DFT results

According to r²SCAN ΔSCF on r²SCAN+rVV10 geometries, a surface Al atom (bonded to 4 O, and to Br of the adsorbate; 1.4 Å below the adsorbate-free surface's top heavy atom) beside reacted SiBr4 (split into Br3HOSi (with OH from the slab, with no bond to the surface) and Br (on Al)) on Al2O3 (amorphous, 7.2 surface OH per nm²) (coverage 0.90 per nm²) (remark: its lab check passed, but had no case like this; one small patch, and a learned potential made the glass; the surface is metastable, as it has a lower form; its calibration, in a metal, may not carry over; other products may be lower) has an Al 2p3/2 core-level binding energy (CLBE, from the surface's pre-adsorption vacuum level, aligned to one measured peak) of 79.73 eV.